- Cu₃Au₂, (001) film, film thickness ~15 Å: MS0 density of states N(E) averaged over approximately EF ± 0.2 eV 0.291 states/eV per atom
- Au₃Y₂La₃, (001) film, thickness t ≈ 11 Å (ordered-cell indices): mBEEF density of states N(E) averaged over approximately EF ± 0.2 eV 1.324 states/eV per atom
- tetragonal Al₃Fe₄ (I4/mmm, #139): DFT-PBEsol density of states N(E) averaged over approximately EF ± 0.2 eV 0.681 states/eV per atom, spin polarisation in the vicinity of the Fermi level -20.27 %, polycrystalline shear modulus in the Voigt-Reuss-Hill approximation 68.91 GPa, Hill-averaged Young's modulus 176.3 GPa, single-crystal elastic constant C11 168.1 GPa, single-crystal elastic constant C12 95.86 GPa
- tetragonal NiYSiN (P4/nmm, #129), (100) surface, 9.0 Å slab: DFT (r2SCAN) density of states N(E) averaged over approximately EF ± 0.2 eV 0.570 states/eV per atom
- rhombohedral SnAu₂Ba (R3̄m, #166), (112̄0) surface, 11.9 Å slab: hybrid DFT (HSE06) density of states N(E) averaged over approximately EF ± 0.2 eV 0.344 states/eV per atom
- tetragonal Zn₃Fe₄ (I4/mmm, #139): hybrid DFT (HSE06) density of states N(E) averaged over approximately EF ± 0.2 eV 0.358 states/eV per atom, spin polarisation in the vicinity of the Fermi level -35.55 %, largest atomic spin magnetic moment 2.955 μ_B
- Ga₃PtRu₂, (010) film, ~13 Å thick ({110} of the parent cubic lattice): DFT-PBEsol (remark: doubtful) density of states N(E) averaged over approximately EF ± 0.2 eV 0.473 states/eV per atom
- BaGa3 (P63/mmc), (10-11) surface, 14.5 Å film: r2SCAN+D3(BJ) density of states N(E) averaged over approximately EF ± 0.2 eV 0.570 states/eV per atom
- rhombohedral Ni₂PdPt (R3̄m, #166), (112̄0) surface, 6.6 Å slab: DFT (r2SCAN) density of states N(E) averaged over approximately EF ± 0.2 eV 0.981 states/eV per atom, spin polarisation in the vicinity of the Fermi level -41.41 %, largest atomic spin magnetic moment 1.126 μ_B
- rock-salt gallium monotelluride, (110) surface, 8.2 Å slab: TASK density of states N(E) averaged over approximately EF ± 0.2 eV 0.324 states/eV per atom
- tetragonal Al₂PdZr₂ (P4/mbm, #127), (100) surface, 16.2 Å slab: DFT-PBEsol density of states N(E) averaged over approximately EF ± 0.2 eV 0.629 states/eV per atom
- tetragonal NiPd₂Co₂ (I4mm, #107): DFT (r2SCAN) density of states N(E) averaged over approximately EF ± 0.2 eV 0.904 states/eV per atom, spin polarisation in the vicinity of the Fermi level -65.39 %, largest atomic spin magnetic moment 2.099 μ_B